Simulation summary

Crystal, Symmetry, Functional, Remark, Energy relative to the P42/mmc ordering [meV per atom]
CuInSn, Fmm2, DFT-LDA, doubtful: it includes the strain energy of another functional's geometry, 2.289